Crystal & System & Functional & Remark & Nearest-neighbor distance of Ta [Å] \\
\hline
additional tantalum atom in the amorphous Si₃N₄ matrix & charge 0, mean over cells' lowest sites & r²SCAN & this method missed its lab check; a learned potential made the glass; the guest binds to a flaw of the glass in some cells; charge or spin leaves the guest in some cells & 2.06 \\